Pd5Ga [#59] by r2SCAN => volume 14.7 Å³/atom
RbNa2VO4 [I-42m] by HSE06 => density 3.205 g/cm³, mean distance to the nearest neighbour 2.012 Å, lattice constant a 5.797 Å, lattice constant c 7.598 Å, mean distance from the Rb site to its 8 nearest neighbours 3.009 Å
Ti4O5 [#87] by r2SCAN-L => computed band gap 0.00 eV
ordered Hg0.2Zn0.8S [#82] by optB88-vdW => hole mass (harmonic mean over directions) 0.322 m_e
Mn4GaGe3 [#146] by PBEsol => density of states within about 0.2 eV of the Fermi level 0.820 states/eV per atom, spin polarisation near the Fermi level 15.17 %, largest spin moment on one atom 1.728 μB
cubic BaZrO3 [#221] by r2SCAN => computed smallest direct gap 3.959 eV; vs lab value: smallest direct gap 5.3 eV (cubic perovskite, Γ-Γ)
Ba7Bi3N2 [#139] by r2SCAN => volume 36.3 Å³/atom
NaTiS2 [#164] by HSE06 (remark: doubtful: a missing or small moment may come from starting with too little spin, or none) => computed band gap 0.00 eV
β2-Na2UF6 by HISS => net magnetic moment 0.22 μB/atom
Cs2ZnSi [#63], -3% biaxial strain in (001), no Poisson relaxation by BEEF-vdW => computed smallest direct gap 0.695 eV
MgZn8 [#139] by r2SCAN+D3(BJ) => computed band gap 0.00 eV
LaNa2BiS4 [#2], [001] axis strained uniaxially by -2% by PBEsol => volume 23.8 Å³/atom
Hf5AlRh4 [#123], under 6 GPa by r2SCAN => density of states within about 0.2 eV of the Fermi level 0.730 states/eV per atom
Ni5Ge [#67], nonmagnetic calculation by PBEsol => density of states within about 0.4 eV of the Fermi level 1.425 states/eV per atom, energy relative to the ferromagnetic start 0.24 meV per Ni atom
MgNiN [#123] by vdW-DF2 (remark: doubtful: the average over energy may be far from the value at the Fermi level itself, and can even change the other way) => density of states within about 0.2 eV of the Fermi level 0.778 states/eV per atom
Pb3ZnS4 [#215] by HSEsol => computed smallest direct gap 1.802 eV, median energy of the optical transitions 4.925 eV
L12 Ni3In, FM state by LDA => net magnetic moment 0.16 μB/atom
CsKCa2Bi2 [#99] by TPSS (remark: doubtful: it includes the strain energy of another functional's geometry) => formation energy -0.74 eV/atom
PdAu5Ag4 [#65] by PET-OMat-S (machine-learned potential) => bulk modulus 116 GPa
Hf6IrGa2 [#189], under 8 GPa by PBEsol => volume 18.4 Å³/atom
ordered Ba0.25Ca0.75O [#65] by PBEsol => computed smallest direct gap 2.703 eV
WGe2 [#139], (110)-plane biaxial strain: +2.4% by HSE06 => density of states within about 0.2 eV of the Fermi level 0.148 states/eV per atom, energy relative to the unstrained cell 25.05 meV/atom, mean in-plane stress, positive in tension 10.49 GPa
MnWP2 [#194] by HSE06 (remark: doubtful) => formation energy -0.44 eV/atom
Y4CoPtPd [P2/m] by HSEsol+SOC => density of states within about 0.4 eV of the Fermi level 0.464 states/eV per atom